Computed values

Crystal & Space group & Case & Functional & Density of states within about 0.4 eV of the Fermi energy [states/eV per atom] & ΔE vs. the undeformed cell [meV atom⁻¹] & Uniaxial stress (+ tensile, − compressive) [GPa] \\
\hline
W$_{3}$VS$_{8}$ & Imm2 & -0.5% [100] uniaxial strain & PBE+D3(BJ) & 0.237 & 0.334 & -1.159 \\